formula	system	theory	remark	result
wurtzite Al0.75Sc0.25N doped with Zr (6.25% of cation sites), charge-compensated by cation vacancies (2.08% of cation sites)	(0001) film, -1% biaxial strain, one Al32Sc12Zr3N48 SQS	r²SCAN+rVV10	-	calculated density 3.577 g/cm³; effective polar phonon frequency for E ⊥ c 616 cm-1; effective polar phonon frequency parallel to c 459 cm-1
amorphous mixed oxide of indium, gallium and zinc in the atomic proportions 1:1:2	Zn atom (bonded to 3 O; to 4 O without the defect; 3.48 Å from the defect) at an O vacancy holding two H (charge 0; as two H on metals; the missing O was bonded to 3 In and 1 Zn; nearest metals In at 2.1 Å, Zn at 2.3 Å, In at 2.5 Å, In at 2.6 Å and Zn at 3.4 Å)	LAK on r²SCAN geometries	such values missed their lab check; a learned potential made the glass; includes a lasting rearrangement of the glass	C_Q (e²qQ/h) of ⁶⁷Zn 62.8 MHz